Computed values

coherent epitaxial Pt film on Rh(111) | PBEsol (remark: the same calculation in r2SCAN+rVV10 missed its lab check on wetting) | wetting energy per atom for monolayer 1 (relative to unstrained bulk metal, negative if wetting is favorable): -0.38 eV | layer-resolved formation energy per atom, ML 2, relative to unstrained bulk metal: 0.06 eV | layer-resolved formation energy per atom, ML 3, relative to unstrained bulk metal: 0.07 eV | surface energy change Δγ at 1 ML, with the film metal referenced to its bulk: -0.97 J m-2 | energy per atom for the first ML to go subsurface, under the outermost substrate layer: 0.46 eV
coherent epitaxial Co film on Nb(110) | r²SCAN+rVV10 (remark: this method missed its lab check on wetting; the reference is hcp Co, though this method puts fcc lower) | wetting energy per atom for monolayer 1 (relative to unstrained bulk metal, negative if wetting is favorable): 0.24 eV | layer-resolved formation energy per atom, ML 2, relative to unstrained bulk metal: 0.34 eV | layer-resolved formation energy per atom, ML 3, relative to unstrained bulk metal: 0.45 eV | surface energy change Δγ at 1 ML, with the film metal referenced to its bulk: 0.51 J m-2